Calculated properties

| Compound | System | Theory | Remark | Result |
|---|---|---|---|---|
| adlayer of AlF on the Al-terminated (110) facet of ZrAl3 in the D0₂₃ structure | surface cell area 1.47 nm² | rev-vdW-DF2 | not checked against measurements; lies above a mixture of thinner and denser layers in rev-vdW-DF2 | mean adsorption energy per adsorbate (negative if bound) (2.0 per nm²) -1.82 eV; mean adsorption energy per adsorbate (negative if bound) (4.1 per nm²) -1.80 eV; mean adsorption energy per adsorbate (negative if bound) (6.1 per nm²) -1.85 eV; mean adsorption energy per adsorbate (negative if bound) (8.2 per nm²) -1.88 eV |
| adlayer of cod on Al/Cu-terminated θ-CuAl2(101) | 1.41 nm² cell, cod: 1,5-cyclooctadiene | rev-vdW-DF2 | not checked against measurements; at best metastable in rev-vdW-DF2; a forced packing, past saturation | mean adsorption energy per adsorbate (negative if bound) (4.3 per nm²) 0.12 eV |